Simulation summary

1. baddeleyite-type HfO<sub>2</sub>, complex of a substitutional indium impurity at the hafnium site and a substitutional tin impurity at the hafnium site (In<sub>Hf</sub>–Sn<sub>Hf</sub>), charge 0, spin 1/2, about C1 symmetry, nucleus: O with 3 Hf at 2.04 to 2.19 Å, 2.68 Å from the atom with the most spin: HSE06 (remark: a lower, rearranged state exists; the sign means little, as η is near 1) C<sub>Q</sub>(¹⁷O) -1.56 MHz, asymmetry parameter of the electric-field-gradient (EFG) tensor 0.96